Simulation summary

According to r2SCAN+rVV10, non-crystalline Ge₂₈As₂₇Te₂₆S₁₉ (remark: a learned potential made the glass; this method failed its lab check; its conductivities tend to be low) has a 600 K thermal conductivity by the Allen-Feldman (AF) method of 0.152 W/mK.

At the r2SCAN+rVV10 level, non-crystalline Si₆₉H₂₀N₁₁ (mass density 2.355 g cm⁻³) (remark: a learned potential made the glass; this method failed its lab check; its conductivities tend to be low) shows a 600 K thermal conductivity by the Allen-Feldman (AF) method of 0.741 W/mK.

At the r2SCAN+rVV10 level, non-crystalline 58ZnO–14.8Ga₂O₃–23.7ZrO₂–3.6In₂O₃ (mol%) (remark: a learned potential made the glass; this method failed its lab check; its conductivities tend to be low) shows a 600 K thermal conductivity by the Allen-Feldman (AF) method of 0.947 W/mK.

At the r2SCAN+rVV10 level, non-crystalline Ge₂₉S₇₁ (remark: a learned potential made the glass; this method failed its lab check; its conductivities tend to be low) shows a 100 K thermal conductivity by the Allen-Feldman (AF) method of 0.154 W/mK, a 150 K thermal conductivity by the Allen-Feldman (AF) method of 0.174 W/mK, a 200 K thermal conductivity by the Allen-Feldman (AF) method of 0.186 W/mK, a 250 K thermal conductivity by the Allen-Feldman (AF) method of 0.192 W/mK, a 400 K thermal conductivity by the Allen-Feldman (AF) method of 0.201 W/mK and a 500 K thermal conductivity by the Allen-Feldman (AF) method of 0.204 W/mK.

At the r2SCAN+rVV10 level, amorphous La38Ti33Hf29 oxide (remark: a learned potential made the glass; this method failed its lab check; its conductivities tend to be low) shows a 600 K thermal conductivity by the Allen-Feldman (AF) method of 0.902 W/mK.

According to r2SCAN+rVV10, non-crystalline Ge₄₇Se₂₈Te₂₅ (remark: a learned potential made the glass; this method failed its lab check; its conductivities tend to be low) has a 600 K thermal conductivity by the Allen-Feldman (AF) method of 0.184 W/mK.

At the r2SCAN+rVV10 level, non-crystalline Si₅₄H₄₆ (mass density 1.951 g cm⁻³) (remark: a learned potential made the glass; this method failed its lab check; its conductivities tend to be low) shows a 600 K thermal conductivity by the Allen-Feldman (AF) method of 0.577 W/mK.

According to r2SCAN+rVV10, non-crystalline Al₀.₃₅Hf₀.₂₄Si₀.₂₄Zr₀.₁₇O₁.₅₈₉N₀.₁₅₇ (remark: a learned potential made the glass; this method failed its lab check; its conductivities tend to be low) has a 600 K thermal conductivity by the Allen-Feldman (AF) method of 1.06 W/mK.

At the r2SCAN+rVV10 level, non-crystalline Ag₂₀Ge₁₉Si₁₁S₅₀ (remark: a learned potential made the glass; this method failed its lab check; its conductivities tend to be low) shows a 100 K thermal conductivity by the Allen-Feldman (AF) method of 0.185 W/mK, a 150 K thermal conductivity by the Allen-Feldman (AF) method of 0.208 W/mK, a 200 K thermal conductivity by the Allen-Feldman (AF) method of 0.220 W/mK, a 250 K thermal conductivity by the Allen-Feldman (AF) method of 0.226 W/mK, a 400 K thermal conductivity by the Allen-Feldman (AF) method of 0.234 W/mK and a 500 K thermal conductivity by the Allen-Feldman (AF) method of 0.237 W/mK.

At the r2SCAN+rVV10 level, non-crystalline B₅₄N₄₆ (mass density 2.716 g cm⁻³) (remark: a learned potential made the glass; this method failed its lab check; its conductivities tend to be low) shows a 100 K thermal conductivity by the Allen-Feldman (AF) method of 0.444 W/mK, a 150 K thermal conductivity by the Allen-Feldman (AF) method of 0.829 W/mK, a 200 K thermal conductivity by the Allen-Feldman (AF) method of 1.22 W/mK, a 250 K thermal conductivity by the Allen-Feldman (AF) method of 1.58 W/mK, a 400 K thermal conductivity by the Allen-Feldman (AF) method of 2.33 W/mK and a 500 K thermal conductivity by the Allen-Feldman (AF) method of 2.63 W/mK.

At the r2SCAN+rVV10 level, non-crystalline 77.3ZrO₂–12.3Ta₂O₅–10.4La₂O₃ (mol%) (remark: a learned potential made the glass; this method failed its lab check; its conductivities tend to be low) shows a 100 K thermal conductivity by the Allen-Feldman (AF) method of 0.424 W/mK, a 150 K thermal conductivity by the Allen-Feldman (AF) method of 0.593 W/mK, a 200 K thermal conductivity by the Allen-Feldman (AF) method of 0.716 W/mK, a 250 K thermal conductivity by the Allen-Feldman (AF) method of 0.803 W/mK, a 400 K thermal conductivity by the Allen-Feldman (AF) method of 0.940 W/mK and a 500 K thermal conductivity by the Allen-Feldman (AF) method of 0.982 W/mK.

At the r2SCAN+rVV10 level, non-crystalline 85.1SiO₂–14.9Y₂O₃ (mol%) (remark: a learned potential made the glass; this method failed its lab check; its conductivities tend to be low) shows a 100 K thermal conductivity by the Allen-Feldman (AF) method of 0.395 W/mK, a 150 K thermal conductivity by the Allen-Feldman (AF) method of 0.533 W/mK, a 200 K thermal conductivity by the Allen-Feldman (AF) method of 0.628 W/mK, a 250 K thermal conductivity by the Allen-Feldman (AF) method of 0.697 W/mK, a 400 K thermal conductivity by the Allen-Feldman (AF) method of 0.820 W/mK and a 500 K thermal conductivity by the Allen-Feldman (AF) method of 0.865 W/mK.

At the r2SCAN+rVV10 level, amorphous Si81Al13B6 oxide (remark: a learned potential made the glass; this method failed its lab check; its conductivities tend to be low) shows a 600 K thermal conductivity by the Allen-Feldman (AF) method of 1.12 W/mK.

According to r2SCAN+rVV10, non-crystalline Sb₃₃As₂₉S₃₈ (remark: a learned potential made the glass; this method failed its lab check; its conductivities tend to be low) has a 600 K thermal conductivity by the Allen-Feldman (AF) method of 0.166 W/mK.

According to r2SCAN+rVV10, non-crystalline 61TiO₂–39HfO₂ (mol%) (remark: a learned potential made the glass; this method failed its lab check; its conductivities tend to be low) has a 100 K thermal conductivity by the Allen-Feldman (AF) method of 0.419 W/mK, a 150 K thermal conductivity by the Allen-Feldman (AF) method of 0.619 W/mK, a 200 K thermal conductivity by the Allen-Feldman (AF) method of 0.772 W/mK, a 250 K thermal conductivity by the Allen-Feldman (AF) method of 0.885 W/mK, a 400 K thermal conductivity by the Allen-Feldman (AF) method of 1.07 W/mK and a 500 K thermal conductivity by the Allen-Feldman (AF) method of 1.13 W/mK.

At the r2SCAN+rVV10 level, non-crystalline P₁₄Se₈₆ (remark: a learned potential made the glass; this method failed its lab check; its conductivities tend to be low) shows a 600 K thermal conductivity by the Allen-Feldman (AF) method of 0.142 W/mK.

At the r2SCAN+rVV10 level, amorphous Si40Ge21Te39 (remark: a learned potential made the glass; this method failed its lab check; its conductivities tend to be low) shows a 600 K thermal conductivity by the Allen-Feldman (AF) method of 0.166 W/mK.

According to r2SCAN+rVV10, non-crystalline 35.7Ta₂O₅–57.1TiO₂–7.1Bi₂O₃ (mol%) (remark: a learned potential made the glass; this method failed its lab check; its conductivities tend to be low) has a 100 K thermal conductivity by the Allen-Feldman (AF) method of 0.364 W/mK, a 150 K thermal conductivity by the Allen-Feldman (AF) method of 0.510 W/mK, a 200 K thermal conductivity by the Allen-Feldman (AF) method of 0.620 W/mK, a 250 K thermal conductivity by the Allen-Feldman (AF) method of 0.701 W/mK, a 400 K thermal conductivity by the Allen-Feldman (AF) method of 0.838 W/mK and a 500 K thermal conductivity by the Allen-Feldman (AF) method of 0.884 W/mK.

At the r2SCAN+rVV10 level, non-crystalline 61.6HfO₂–24.9ZrO₂–8.1Ta₂O₅–5.4SiO₂ (mol%) (remark: a learned potential made the glass; this method failed its lab check; its conductivities tend to be low) shows a 100 K thermal conductivity by the Allen-Feldman (AF) method of 0.409 W/mK, a 150 K thermal conductivity by the Allen-Feldman (AF) method of 0.571 W/mK, a 200 K thermal conductivity by the Allen-Feldman (AF) method of 0.694 W/mK, a 250 K thermal conductivity by the Allen-Feldman (AF) method of 0.784 W/mK, a 400 K thermal conductivity by the Allen-Feldman (AF) method of 0.930 W/mK and a 500 K thermal conductivity by the Allen-Feldman (AF) method of 0.976 W/mK.

At the r2SCAN+rVV10 level, non-crystalline Si₀.₆₅La₀.₃₅O₀.₄₈₂N₀.₈₉₅ (remark: a learned potential made the glass; this method failed its lab check; its conductivities tend to be low) shows a 100 K thermal conductivity by the Allen-Feldman (AF) method of 0.332 W/mK, a 150 K thermal conductivity by the Allen-Feldman (AF) method of 0.474 W/mK, a 200 K thermal conductivity by the Allen-Feldman (AF) method of 0.580 W/mK, a 250 K thermal conductivity by the Allen-Feldman (AF) method of 0.660 W/mK, a 400 K thermal conductivity by the Allen-Feldman (AF) method of 0.800 W/mK and a 500 K thermal conductivity by the Allen-Feldman (AF) method of 0.849 W/mK.

According to r2SCAN+rVV10, non-crystalline Si₀.₉₄Zr₀.₀₆O₁.₂₆₃N₀.₄₉₁ (remark: a learned potential made the glass; this method failed its lab check; its conductivities tend to be low) has a 100 K thermal conductivity by the Allen-Feldman (AF) method of 0.421 W/mK, a 150 K thermal conductivity by the Allen-Feldman (AF) method of 0.614 W/mK, a 200 K thermal conductivity by the Allen-Feldman (AF) method of 0.755 W/mK, a 250 K thermal conductivity by the Allen-Feldman (AF) method of 0.860 W/mK, a 400 K thermal conductivity by the Allen-Feldman (AF) method of 1.05 W/mK and a 500 K thermal conductivity by the Allen-Feldman (AF) method of 1.12 W/mK.

According to r2SCAN+rVV10, amorphous Al53Y47 oxide (remark: a learned potential made the glass; this method failed its lab check; its conductivities tend to be low) has a 600 K thermal conductivity by the Allen-Feldman (AF) method of 1.14 W/mK.

According to r2SCAN+rVV10, amorphous Zr55Si37La8 oxide (remark: a learned potential made the glass; this method failed its lab check; its conductivities tend to be low) has a 100 K thermal conductivity by the Allen-Feldman (AF) method of 0.417 W/mK, a 150 K thermal conductivity by the Allen-Feldman (AF) method of 0.576 W/mK, a 200 K thermal conductivity by the Allen-Feldman (AF) method of 0.689 W/mK, a 250 K thermal conductivity by the Allen-Feldman (AF) method of 0.770 W/mK, a 400 K thermal conductivity by the Allen-Feldman (AF) method of 0.903 W/mK and a 500 K thermal conductivity by the Allen-Feldman (AF) method of 0.948 W/mK.

At the r2SCAN+rVV10 level, non-crystalline Ge₃₉Se₄₀Te₂₁ (remark: a learned potential made the glass; this method failed its lab check; its conductivities tend to be low) shows a 600 K thermal conductivity by the Allen-Feldman (AF) method of 0.152 W/mK.